KZrPO₅ [C2/c] was studied in r2SCAN+D3(BJ), where its mean electron effective mass equals 1.46 electron masses.
Within HSE06 hybrid DFT, Hf₂MnRh [P4/mmm] (+0.8% uniaxial strain along [110]) is found to have a calculated band gap of 0.00 eV.
Within r2SCAN meta-GGA, fluorite-type SrCl₂ (-2.4% biaxial strain in the (111) plane) (remark: without LO-TO splitting) is found to have a highest zone-center phonon frequency of 191 cm⁻¹.
TlAl₃P₄ [P3m1] was studied in r2SCAN meta-GGA, where its hole mass (harmonic mean over directions) equals 0.320 m_e.
Y₂SiMoO₈ [I4̄] (+2.4% biaxial strain in the (001) plane, other dimensions held) was studied in SevenNet-0+D3(BJ) (machine-learned potential), where its energy relative to the unstrained cell equals 14.51 meV/atom and its mean in-plane stress, positive in tension equals 7.783 GPa.
Within DFT (PBEsol), AgCuAl₂Te₄ [I4̄] (+3% biaxial strain in the (100) plane, other dimensions held) is found to have a calculated band gap of 0.80 eV.
ordered Cd₀.₂₅Zn₀.₇₅WO₄ [P2] (+2% biaxial strain in the (100) plane) was studied in DFT (PBEsol), where its lowest optical phonon at the zone centre (negative if imaginary) equals 59.63 cm⁻¹, its mean electronic relative permittivity equals 5.233 and its long-wavelength refractive index (mean over directions) equals 2.288.
HgSnSe [Cmme] was studied in HSE06 hybrid DFT, where its volume equals 27.9 Å³ per atom.
TlGa₂AlAs₄ [I4̄2m] was studied in r2SCAN meta-GGA, where its volume equals 24.5 Å³ per atom.
Within r2SCAN meta-GGA, Heusler ScCo₂Sn (+3% biaxial strain in the (001) plane, other dimensions held) is found to have a net magnetic moment of 0.35 μB per atom. Experiment gives unstrained ScCo2Sn (Fm-3m) a saturation moment per atom of 0.255 μB (at 4.2 or 5 K).
ZrPdIn [Cmcm] was studied in PBEsol+DMFT, where its largest lasting moment of a d shell in the paramagnet equals 0.024 μB, its largest instantaneous moment of a d shell equals 0.760 μB and its mass enhancement of the quasiparticles equals 1.009.
Within HSE06 hybrid DFT, CsMgCuSe₂ [Cmme] is found to have a volume of 29.6 Å³ per atom.